Simulation summary

MgZnTi2O6 [R3]; Hartree-Fock; ΔE$_{mix}$ vs. R$\bar{3}$ ZnTiO$_{3}$ and R$\bar{3}$ MgTiO$_{3}$ -0.403 meV atom⁻¹